First-principles data

Compound & Symmetry & Method & Remark & Mean electron mass [m_e] \\
\hline
calcium magnesium yttrium oxide (CaMgY₄O₈) & Amm2 & r²SCAN & - & 0.88 \\
BeCd₃S₂Se₂ & R3m & GGA-PBEsol & - & 0.12 \\
In2PSb & I-42d & r²SCAN+rVV10 & - & 0.03 \\
MgSc2GeO6 & R3 & GGA-PBEsol & - & 0.78 \\
CaZn₄SeTe₄ & Imm2 & r²SCAN & - & 0.15 \\
Rb₂TlPO₄ & Imm2 & mTASK & - & 1.49 \\
ScTaN2O & Ima2 & GGA-PBEsol & - & 0.46 \\
LaAsO₃ & R3m & r²SCAN+D3(BJ)-ATM & - & 1.03 \\
titanium manganese oxide (TiMn₂O₆) & P-31m & GGA-PBEsol & not the ground state; doubtful & 2.65 \\
Rb₄H₂O₂BrCl & Pm & HSE06 & - & 0.42 \\
PbAl2HfSe6 & R-3 & HSE06 & doubtful & 0.60 \\
Ti2N2O & I4/mmm & GGA-PBEsol & doubtful & 0.23 \\